Computed values

At the harmonic transition-state theory on optB88-vdW//rev-vdW-DF2 level, the reaction N$_{2}$H$_{4}$* + I* → NH$_{2}$NH* + HI* on the N/Ti-terminated TiN(100) surface (remark: the same calculation in rev-vdW-DF2 missed its lab check on barriers; a lower minimum lies just before the saddle) shows a log10 of the forward rate constant in site⁻¹ s⁻¹ at 200 °C and unit coverages of -1.3, a log10 of the forward rate constant in site⁻¹ s⁻¹ at 300 °C and unit coverages of 1.4 and a log10 of the forward rate constant in site⁻¹ s⁻¹ at 400 °C and unit coverages of 3.3.
At the hybrid DFT (HSE06) level, an interstitial H$_{2}$ molecule in a-InGaZnO of composition In:Ga:Zn = 1:1:2 (mean across sites adjacent to voids) (remark: a learned potential made the glass; not checked against measurements) shows a minimum activation energy for one-step splitting of H$_{2}$ into one metal-bonded H and one OH group at charge 0 of 0.51 eV and a lowest activation barrier ΔE‡ for single-step H$_{2}$ migration (charge 0) of 0.90 eV.
According to collision-limit rate theory on ωB97M-V//ωB97X-D3(BJ), the gas-phase ligand exchange NbBr5 + Al(CH3)2Cl → NbBr4Cl + Al(CH3)2Br (remark: not checked against measurements; no saddle was found, and the real rate may be far lower) has an upper-bound log₁₀[k$_{∞}$(100 °C)/(cm³ molec⁻¹ s⁻¹)] of -9.8, an upper-bound log₁₀[k$_{∞}$(200 °C)/(cm³ molec⁻¹ s⁻¹)] of -9.7, an upper-bound log₁₀[k$_{∞}$(300 °C)/(cm³ molec⁻¹ s⁻¹)] of -9.7 and an upper-bound log₁₀[k$_{∞}$(400 °C)/(cm³ molec⁻¹ s⁻¹)] of -9.6.
According to PBE0-D3(BJ), the gas-phase reaction BaEt2 → BaHEt + C2H4 (remark: not checked against measurements; the saddle lies below the separated products) has a ΔH‡_298K for a single step of 82.5 kJ/mol and an activation entropy ΔS‡ at T = 298 K and p = 1 bar for a single step of 0 J/(mol K).
According to ωB97M(2)//PBE0-D3(BJ), the gas-phase reaction Mo(iPr-amd)3 + H2 → MoH(iPr-amd)2 + HiPr-amd (iPr-amd: N,N'-diisopropylacetamidinato) (remark: not checked against measurements; the saddle lies below the separated products; oxidative addition wasn't searched) has an apparent enthalpy barrier of the single step at 298 K, relative to infinitely separated reactants of 106.1 kJ/mol.
At the r2SCAN+rVV10 level, a Cl atom (in CH3AlCl; bonded to Al) of reacted AlMe2Cl (split into CH3AlCl (on Si) and CH3 (on Si)) on bare Si(100) in the p(2×2) buckled-dimer reconstruction (surface coverage 0.85 nm⁻²) (remark: other products may be lower) shows a r(Cl-Al) of 2.13 Å and a vertical distance above the highest heavy atom of the adsorbate-free surface of 3.3 Å.
According to HSE06 (partly with r2SCAN force constants) + T-matrix, Al-site Re in alpha-alumina [#167] (defect charge +1, spin magnetic moment 3 μ$_{B}$) (remark: not checked against measurements; the defect's scattering is probably a little low; a weak resonance can come from the cell's size; leaves out scattering by the defect's spin or reorientation) has a phonon-scattering resonance frequency f$_{res}$ of 4.1 THz.
At the r2SCAN+rVV10 level, zb-AlN:Dy with Dy on 16.7% of cation sites (fully relaxed, single Al$_{40}$Dy$_{8}$N$_{48}$ SQS) shows a unit-cell volume per cation site of 22.92 Å3.
At the DFT (r2SCAN) level, the 180° domain wall on (100) in polar orthorhombic (Pca21) ZrO$_{2}$ (tetragonal distortion pattern preserved, polar layers aligned, strain perpendicular to the polar axis of +3% along a and 0% along b) (remark: not checked against measurements) shows a domain wall formation energy per unit area of 175.4 mJ/m², an E$_{m}$ of the whole wall for one step, with O retained in its cation tetrahedron of 71.7 mJ/m² and a polarization jump across the domain wall, O kept within its cation tetrahedron of 86.1 μC/cm².
At the r2SCAN+rVV10 on rescaled PBEsol geometries level, the tungsten impurity atom on the (111) facet of copper (Cu) [#225] (surface: vicinal (332) (unreconstructed), step: B (close-packed, triangular microfacet), terrace width: 11.7 Å, line density: 1 W/7.6 Å of step, site: substitutional W_Cu in the step edge) shows a magnetic moment on the W atom of 1.6 μ_B.
According to LAK on r2SCAN geometries, a Ga atom (with a share of the trapped electrons; neighbours O at 1.95, 1.98 and 2.02 Å; nearest metal In at 2.84 Å; 4.28 Å from the defect) at an O vacancy holding one H (charge -1; as H on metal; the missing O was bonded to 1 In and 2 Ga; nearest metals Ga at 1.6 Å, Ga at 2.2 Å, In at 2.5 Å, Ga at 2.7 Å and Ga at 3.5 Å) in amorphous In-Ga-Zn oxide (In:Ga:Zn = 2:3:1) (remark: such values missed their lab check; a learned potential made the glass; it may ionize in a larger cell; metals trap two of the electrons, and in HSE06 such forms are almost never as stable as charge +1) has a ⁷¹Ga quadrupolar coupling constant C_Q of -20.7 MHz and a η$_{Q}$ of 0.54.
According to B2GP-PLYP-D3(BJ)//ωB97X-D3(BJ), the gas-phase dissociative ionization e⁻ + BBr3(CO) → BBr3 + CO⁺ + 2 e⁻ (remark: not checked against measurements) has an E$_{th}$ (thermochemical, 0 K) of 14.08 eV.
At the HSE06 (partly with r2SCAN force constants) + T-matrix and Boltzmann transport level, Ga-site In in β-gallium oxide (Ga(oct) site, charge state 0, [defect] = 1 × 10²⁰ cm⁻³) (remark: the same calculation in r2SCAN missed its lab check; the longest shear waves are probably too slow) shows an average phonon-defect scattering rate at 1 THz of 0.11 ns⁻¹.
According to rev-vdW-DF2, loss of a C atom from CCHCC* to the Ru(0001) surface, leaving CHCC* + C* (remark: not checked against measurements) has a reaction energy relative to isolated adsorbed species, without coadsorbate interactions of -0.09 eV.
According to HISS, a Ge vacancy near the interface of SiO2 on Si0.75Ge0.25(001) strained to Si (6.3 Å into the Si0.75Ge0.25 from interface 1, at a site bonded to 1 Ge + 3 Si) (remark: one site in one model; the same calculation in HSE06 missed its lab check) has a Fermi level position above the Si$_{0.75}$Ge$_{0.25}$ VBM where the stable charge state changes between 0 and -1 of 0.52 eV.
According to ωB97X-D3(BJ), the entrance-channel complex of the gas-phase MoOCl$_{4}$ + HOSiH$_{2}$OSiH$_{2}$OH → MoO(OSiH$_{2}$OSiH$_{2}$OH)Cl$_{3}$ + HCl reaction (singlet; path: proton relay through the neighboring OH; second reactant: a molecular model of a pair of neighbouring silanols; surface modeled: silica) has a H-Cl bond distance (bond that forms during the reaction) of 2.36 Å, a bond order (Mayer) of the H–Cl bond formed on going from reactants to products of 0.07, a H-O bond distance (bond that forms during the reaction) of 2.64 Å and a bond order (Mayer) of the H–O bond formed on going from reactants to products of 0.00.
At the r2SCAN+rVV10 level, the Al(111)/w-Al$_{0.67}$Sc$_{0.33}$N(0001)/Al(111) capacitor in short circuit (t$_{FE}$ = 10 cation layers, ordered alloy (minority-cation zigzag chains), Al (fcc) strained to the FE, abrupt interfaces, single domain) (remark: not checked against measurements; an electrode reconstructed) shows an E$_{⊥}$ in the film (normal to the film plane, negative if opposing P) of 0.7 MV/cm.
At the ωB97X-D3(BJ) level, gaseous RhF5⁻ (doublet, anion of: rhodium pentafluoride) shows a ZPE correction of 0.285 eV, a lowest harmonic vibrational frequency of 167 cm-1 and a harmonic wavenumber of the highest-frequency mode of 676 cm-1.
According to optB88-vdW//r2SCAN+rVV10, the reaction Si(nPr)Cl3 → SiC3H7* + Cl* + Cl* + Cl* (Si(nPr)Cl3 = trichloro(propyl)silane) on bare tungsten(110) (1.13 nm² supercell) (remark: r2SCAN+rVV10 missed its lab check on barriers; a higher saddle may lie on the way; an approximate top, which may be no true saddle) has a reaction barrier from the adsorbed state of 0.35 eV and an E$_{TS}$ − E(separated reactants) of -0.54 eV.
At the DFT (r2SCAN) level, the asymmetric 76° grain boundary (-1 -5 2)/(-1 1 0) in C49 ZrSi2 (remark: not checked against measurements) shows a grain-boundary energy γ$_{GB}$ of 1.23 J m⁻².
According to ωB97M-V//ωB97X-D3(BJ), gaseous SiMe2Cl2 (name: dichlorodimethylsilane) (remark: not checked against measurements; the ion is at best metastable) has a VDE (anion) of 2.07 eV.
According to hybrid DFT (HSE06), the B–P complex (B$_{C}$–P$_{Si}$) in β-silicon carbide (ground-state structure at each charge state q) (remark: not checked against measurements) has a lowest principal value of the elastic dipole tensor for q = +1, E$_{F}$ = E$_{VBM}$ (positive = expansive) of -2.8 eV, an intermediate principal component of the defect elastic dipole in charge state +1, Fermi energy at the valence-band maximum, positive for a defect that expands the host of 5.7 eV and a largest elastic dipole eigenvalue at charge +1, Fermi energy at the valence-band maximum (positive if the lattice expands) of 6.6 eV.
At the r2SCAN+rVV10 level, Mg_Al at the 180° domain wall parallel to (10$\bar{1}$0) in hexagonal wurtzite AlN (zigzag polarity inversion boundary (IDB*), +4% biaxial strain normal to [0001], defect charge -1 e, one defect for every 94 Å² of boundary) shows a shortest magnesium bond at the most stable domain-wall position of 2.06 Å, a q$_{Bader}$(Mg) at the most stable domain-wall site of 1.70 e, a shortest Mg bond length in the preferred domain of 2.07 Å and a Bader charge on Mg in the energetically favored domain of 1.70 e.
According to ωB97M-V//ωB97X-D3(BJ), gaseous TiCl2(NMe2) (name: dichloro(dimethylamido)titanium) (remark: not checked against measurements; unsure, as CCSD(T) disagrees) has a VIE of 7.96 eV.
At the scalar-relativistic r2SCAN level, an isolated pair of neutral Si and Rh atoms (lowest electronic state found, spin-unrestricted) shows a 2M_S at R = 0.5 Å of 3, a 2M_S at R = 0.6 Å of 1, a 2M_S at R = 0.7 Å of 3, a 2M_S at R = 0.8 Å of 3, a 2M_S at R = 0.9 Å of 3 and a 2M_S at R = 1 Å of 1.
According to RPBE//r2SCAN+rVV10, the reaction EtSH → C2H5S* + H* (by C-H scission; EtSH = ethanethiol) on bare molybdenum(110) (1.12 nm² supercell) (remark: r2SCAN+rVV10 missed its lab check on barriers) has a reaction barrier from the adsorbed state of 0.93 eV and an E$_{TS}$ − E(separated reactants) of 0.06 eV.
According to r2SCAN on HSE06 geometries, an O vacancy in HZO (HfZrO$_{4}$) [#7] (polar orthorhombic phase, Hf and Zr in alternate (001) planes, charge +1, spin 1/2, on the O site with 1 Hf and 2 Zr at a mean 2.11 Å, about C1 symmetry, nucleus: O with 2 Hf at 2.05 to 2.14 Å and 1 Zr at 2.13 Å, 3.21 Å from the atom with the most spin) has an electric quadrupole interaction constant eQV_zz/h of O-17 of 1.17 MHz and an atomic spin population (Voronoi partitioning) of 0.047 electrons.
According to transition-state theory on rev-vdW-DF2//r2SCAN+rVV10 (no better than guessing on published processes), the initial uptake of MoO2Br2 after the inhibitor aniline (100 Pa; a full layer wherever it stays) on bare TiN(100) versus amorphous SiO2 with 4.1 OH per nm² (precursor at 10 Pa) (remark: this method missed its lab check on sticking probabilities; first steps on ideal surfaces, not a film's selectivity; one patch of a glass that a learned potential made; the limits are for a further step that takes 1 s or no time; the slab has a lower form; this approach missed its lab check on selectivity; uptake on TiN(100) is rough) has a lower bound of log10 of the TiN(100)-to-SiO$_{2}$ uptake-rate ratio at 250 °C of -9.3, a lower bound of log10 of the TiN(100)-to-SiO$_{2}$ uptake-rate ratio at 400 °C of -7.2, a lower bound of log10 of the TiN(100)-to-SiO$_{2}$ uptake-rate ratio at 550 °C of -5.9, an upper bound on log10(r_TiN(100)/r_SiO$_{2}$) at 250 °C of -6.2, an upper bound on log10(r_TiN(100)/r_SiO$_{2}$) at 400 °C of -4.8 and an upper bound on log10(r_TiN(100)/r_SiO$_{2}$) at 550 °C of -3.9.
According to r2SCAN+rVV10, the reaction O-H* + AlMe3 → O-AlMe2* + CH4 (first ligand exchange) on hydroxylated anatase TiO2(001), with 4.7 terminal OH per nm² (1.28 nm² cell) (remark: not checked against measurements; includes a rearrangement after desorption; other bonds change too) has a ΔE$_{des}$ of the gaseous product of -0.15 eV.
According to HSE06+rVV10 on r2SCAN+rVV10 geometries, one In atom on free-standing monolayer 1T-HfSe2 with one Se vacancy in the upper face (remark: the same calculation in r2SCAN+rVV10 missed its lab check) has a depth of the deepest binding site below the free-atom energy (positive if bound) of 2.36 eV, an energy of the transition state for crossing the sheet, with the free atom as zero of 0.64 eV, a most favourable site energy, adatom on the perfect sheet taken as zero of -0.17 eV and a saddle-point energy for permeation through the sheet, relative to an adatom on the pristine sheet of 2.83 eV.
According to r2SCAN+rVV10//rev-vdW-DF2, the CH$_{3}$NH$_{2}$* → CH$_{3}$* + NH$_{2}$* step on Si-terminated RhSi(011), MnP prototype, with b < a < c (remark: the same calculation in rev-vdW-DF2 missed its lab check) has an activation energy from the adsorbed reactant of 1.94 eV and an apparent activation energy relative to the gas-phase reactant of 0.32 eV.
According to r2SCAN+rVV10, the reaction Al* + F* + SiI4(g) → AlI* + SiFI3(g) at a top Al atom (originally bonded to 4 F and 2 O) on AlOF in amorphous form (restructured surface, 1.39 nm² supercell) (remark: not checked against measurements; one site of one small amorphous model) has a ΔE of ligand uptake of -0.25 eV.